Cu(CF3C(O)CC(CF3)O)(hfac) adsorbed on Al/Cu-terminated θ-CuAl2(101), hfac: hexafluoroacetylacetonate
functional: rev-vdW-DF2
remark: the surface itself rearranges
shortest Cu–Al bond length between adsorbate and surface: 2.37 Å
shortest Cu-Cu bond length at the adsorbate/surface interface: 2.39 Å
shortest O–Al bond length between adsorbate and surface: 1.78 Å
shortest C–Al bond length between adsorbate and surface: 2.04 Å
length of the longest O-C bond within the adsorbed species: 1.34 Å
maximum C–C bond distance in the adsorbate: 1.55 Å